According to DFT (PBEsol), MnCoSeTe (P3m1, no. 156) (under uniaxial strain of +0.5% in the [0001] direction) has a density of states within about 0.2 eV of the Fermi level of 0.821 states/eV per atom, a mean Fermi velocity of 3.063 10⁵ m/s, a spin polarisation near the Fermi level of -8.56 %, a largest spin moment on one atom of 3.330 μB, an energy relative to the unstrained cell of 0.067 meV/atom and a uniaxial stress, positive in tension of 0.339 GPa.